crystal  symmetry  system  method  result
Mo5B3  I4/mcm, no. 140  -  r²SCAN  r.m.s. velocity on the Fermi surface 5.40 10⁵ m/s; plasma frequency ωp along a 5.37 eV; intraband plasma frequency for b-axis polarisation 5.37 eV; plasma frequency ωp along c 5.96 eV
BaSbO2Br  Cmcm, no. 63  -  G0W0@r2SCAN  Nv*K* (holes, G_0W_0) 2.8; hole mass mh at the G_0W_0 level (min. over directions) 1.49 m₀; mh* (G0W0, heaviest direction) 49.04 m₀; assured G₀W₀ valence-band complexity factor 2.8; assured m*_DOS,h (G₀W₀) 5.58 m₀
ScNi4P3  Pnma, no. 62  -  r²SCAN  cell volume per atom 13 Å³/atom
La3GaO6  Cmc2_1, no. 36  -  r²SCAN  LTC in the direction of easiest heat flow at 300 K from the phonon Boltzmann equation at the r2SCAN level 4.19 W/(m·K); r2SCAN isotope effect P = (κ_pure − κ_nat)/κ_nat on the lattice thermal conductivity at 300 K 0.06 %
Nb2O2(Se2O5)(SeO3)2  Pc  -  r2SCAN+rVV10  crystal density 4.40 g/cm^3; formation energy ΔEcp relative to the most competing phases -14 meV atom⁻¹; atomization energy per atom 4.80 eV per atom
Sn5SbTe4  I4/m, no. 87  start: r²SCAN  G0W0@r2SCAN  inelastic lifetime τ of 2 eV electrons in the G0W0 approximation 15.0 fs; electron inelastic mean free path λ at 2 eV in the G0W0 approximation 17.5 nm; G0W0 hole lifetime at 2 eV 10.7 fs; hole IMFP at 2 eV (G0W0) 7.1 nm; electron inelastic mean free path λ at 5 eV in the G0W0 approximation 2.3 nm
mercury(II) tungstate  P2/c, no. 13  -  HSE  calculated energy gap 3.4 eV
Cr5B6  Cmmm  -  r²SCAN  total magnetic moment per atom 0.0 μB per atom
Y3Ru2Hg  P-3m1, no. 164  spin-orbit: if heavy  Eliashberg theory (on r2SCAN's linear response, with PBEsol's spin-orbit correction)  superconducting Tc within the isotropic approximation to Eliashberg theory 0.0 K; anisotropic Eliashberg Tc (r2SCAN, with any spin-orbit correction) 0.0 K; electron-phonon coupling constant λ 0.25; r2SCAN logarithmically averaged phonon energy ħω_log, with the spin-orbit coupling correction if any 10.2 meV; r2SCAN electronic specific heat coefficient γ, including any spin-orbit correction 9.03 mJ/(mol K²); λ × mean-squared phonon energy from r2SCAN (SOC correction included, if any) 45 meV²
TaMnSi  P-62m, no. 189  -  r²SCAN  calculated energy gap 0.0 eV
KNd(CO3)2  Pmn21  (10-1) surface  r²SCAN  surface energy per unit area 0.5 J/m²
BaPdGa  P213  -  r²SCAN  formation enthalpy -0.7 eV per atom